DFT results

formula  symmetry  case  functional  remark  result
Mg$_5$In  No. 38  (100) facet, 6.5-Å-thick slab  DFT (r2SCAN)  -  density of states within about 0.2 eV of the Fermi level 0.525 states/eV per atom
Pd$_8$Zn$_2$Sb  No. 12  (110) facet, 7.7-Å-thick slab  optPBE-vdW  -  density of states within about 0.2 eV of the Fermi level 0.463 states/eV per atom
K$_2$TlInO$_4$  No. 10  cadmium-on-thallium substitution, 1 of 6 replaced  DFT (LDA)  -  net spin moment of the cell 1 μB; largest spin moment on one atom 0.175 μB
kaolinite (H$_4$Al$_2$Si$_2$O$_9$)  -  nanosheet, 2L  DFT (r2SCAN)  doubtful  ionization energy 8.63 eV
Cd$_3$STe$_2$  No. 156  -  hybrid DFT (HSE06)  -  theoretical widest gap near the Fermi level 0.960 eV; theoretical gap between filled and empty levels 0.960 eV
Pt$_4$SSe$_7$  No. 156  rhodium-on-platinum substitution (site 4 of 4), 1 of 12 replaced  r2SCAN+SOC  doubtful: it includes the strain energy of another functional's geometry  substitution energy -0.13 eV
BaPdCuSi  R3m  -  mTASK  -  density of states within about 0.4 eV of the Fermi level 0.337 states/eV per atom
rocksalt InP  -  hafnium-on-indium substitution, doped with 6.25% hafnium  r2SCAN+rVV10  -  density of states within about 0.4 eV of the Fermi level 0.399 states/eV per atom